## clean anatase TiO2(101) surface, surface Ti atom (bonded to 5 O, and to Cl of the adsorbate; 0.8 Å below the adsorbate-free surface's top heavy atom; one of 3 alike) beside intact adsorbed HfCl4, adsorbate coverage of 0.86 per nm²
HSE06 ΔSCF on r2SCAN+rVV10 geometries results
remark: its lab check passed, but had no case like this; its calibration, in a metal, may not carry over; less sure, as electrons probably drifted into a level that the hole pulls down; less sure for a transition metal in a compound
core-level Ti 2p3/2 binding energy (from the vacuum level of the adsorbate-free surface, calibrated to one measured line): 463.66 eV

## pristine titanium (0001) substrate, surface Ti atom (bonded to 9 Ti, and to 2 O of the adsorbate; 0.2 Å above the adsorbate-free surface's top heavy atom; one of 2 alike) beside reacted RuO4 (split into ORu (on Ti) and 3 × O (on Ti)), adsorbate coverage of 0.84 per nm²
PBEsol ΔSCF on r2SCAN+rVV10 geometries results
remark: its lab check passed, but had no case like this; other products may be lower
core-level Ti 2p3/2 binding energy (from the Fermi level, calibrated to one measured line): 454.21 eV
core-level Ti 2p3/2 binding-energy shift (relative to the substrate's own line): 0.48 eV